Computed values

CoFe, (110) thin film, thickness of about 8 Å, with substitution of the outermost Fe by Ti
functional: GGA-PBEsol
work function: 4.3 eV

WSiGe (Pmmn, No. 59)
functional: DFT-LDA
density of states within about 0.4 eV of the Fermi level: 0.204 states/eV per atom